Computed values

With LDA, we obtain for NbReS4 [P-6m2] (at 1 GPa) an electronic DOS in a window of about ±0.2 eV centered on the Fermi energy of 0.743 states/eV per atom.

With PBEsol, we obtain for C15b HfNi5 (shear strain of +1.5% between the [110] and [001] directions) (remark: doubtful: the k-mesh, or the interpolation on it, may be too coarse) an electronic DOS in a window of about ±0.2 eV centered on the Fermi energy of 1.103 states/eV per atom.

With r2SCAN+rVV10, we obtain for LiMo3S6 [P-3m1] (fixed LiMo3Se6 cell) an electronic DOS in a window of about ±0.2 eV centered on the Fermi energy of 0.579 states/eV per atom.

Calculations on SnMoS4 [P3m1] (fixed SnMoSe4 cell) with LDA (remark: doubtful) yield an electronic DOS in a window of about ±0.2 eV centered on the Fermi energy of 0.355 states/eV per atom.